{"compound": "trigonal CMo2", "space_group": "P-3m1, no. 164", "system": "under biaxial strain of +1.5% in the (10-10) plane", "method": "GGA-PBEsol", "N(E) within ~0.2 eV of E_F [states/eV per atom]": 0.496, "Fermi velocity averaged over the Fermi surface [10⁵ m/s]": 6.155, "elastic strain energy [meV per atom]": 9.397, "average in-plane stress (σ_xx + σ_yy)/2 (tensile > 0) [GPa]": 8.124}